Calculated properties

crystal	method	remark	result
AgAlO2(10-10) with an InGaSb2(112) [zincblende (110)] overlayer	r²SCAN+rVV10 with HSE06 band edges	-	valence band discontinuity ΔEv (positive if higher in InGaSb2) 2.39 eV; conduction band discontinuity ΔEc (positive if higher in InGaSb2) -0.372 eV
TiH2(101)/triclinic HfZrO4(110) [baddeleyite (110)]	r²SCAN+rVV10	this method failed a lab check: work of separation	work of separation (WoS) 1.30 J/m2
Ga0.25Al0.75As/AlAs interface, strained to GaAs (001)	HSE06+SOC	-	conduction band discontinuity ΔEc (positive if higher in AlAs) -0.142 eV; valence band discontinuity ΔEv (positive if higher in Ga0.25Al0.75As) 0.153 eV; calculated energy gap of Ga0.25Al0.75As 1.96 eV; calculated energy gap of AlAs 1.97 eV
In(101)/NbAs2(10-1), fit 2	r²SCAN+rVV10	-	work of separation (WoS) 1.19 J/m2; minimum interfacial distance 2.75 angstrom; work function of In minus that of NbAs2 -1.18 eV
P63/mmc Ru(10-10) on I4/mcm KN3(112)	r²SCAN+rVV10	this method failed a lab check: work of separation	work of separation (WoS) 0.896 J/m2
P(010) with an Ag2BaGeS4(001) overlayer	r²SCAN+rVV10 with HSE06 band edges	-	valence band discontinuity ΔEv (positive if higher in Ag2BaGeS4) -0.562 eV; conduction band discontinuity ΔEc (positive if higher in Ag2BaGeS4) 0.672 eV
InTaO4(110) with a NaBr(110) overlayer	r²SCAN+rVV10 with HSE06 band edges	-	valence band discontinuity ΔEv (positive if higher in NaBr) 0.728 eV; conduction band discontinuity ΔEc (positive if higher in NaBr) 0.707 eV
Ca2Al2O5(010) covered by Nb3Au(110)	r²SCAN+rVV10 with HSE06 band edges	this method failed a lab check: a barrier's change between two metals on one substrate	n-type Schottky barrier height 1.21 eV; p-type Schottky barrier height 4.07 eV
Au(111)/SrCl2(111)	r²SCAN+rVV10	-	minimum interfacial distance 2.92 angstrom; interface dipole Δ 0.555 eV
Al0.375Ga0.625As0.3125Sb0.6875/GaSb interface, strained to In0.875Ga0.125As (001)	HSE06+SOC	-	valence band discontinuity ΔEv (positive if higher in Al0.375Ga0.625As0.3125Sb0.6875) -0.332 eV; calculated energy gap of GaSb 0.656 eV
InAs/Ga0.1875In0.8125As interface, strained to InP (001)	HSE06+SOC	-	conduction band discontinuity ΔEc (positive if higher in Ga0.1875In0.8125As) 0.0508 eV; valence band discontinuity ΔEv (positive if higher in InAs) 0.0521 eV; calculated energy gap of InAs 0.319 eV; calculated energy gap of Ga0.1875In0.8125As 0.421 eV
bilayer with WSeS on top of BiOBr	r²SCAN+rVV10 with HSE06 band edges	this method failed a lab check: barrier for holes	valence band discontinuity ΔEv (positive if higher in BiOBr) -2.02 eV
MgMoN2(10-10)/CuGaSe2(103), fit 2	r²SCAN+rVV10	-	work of separation (WoS) 1.48 J/m2; minimum interfacial distance 2.08 angstrom; interface dipole Δ -1.34 eV
PaN(110)/LaLuO3(001)	r²SCAN+rVV10	-	minimum interfacial distance 2.15 angstrom; interface dipole Δ 1.01 eV
In(101)/AuSn4(001), fit 3	r²SCAN+rVV10	-	work of separation (WoS) 0.999 J/m2; minimum interfacial distance 2.92 angstrom; work function of In minus that of AuSn4 -0.307 eV
InGaAs2(100) [zincblende (110)]/tetragonal GeO2(110), fit 2	r²SCAN+rVV10	-	work of separation (WoS) 0.581 J/m2; minimum interfacial distance 2.20 angstrom; interface dipole Δ -1.41 eV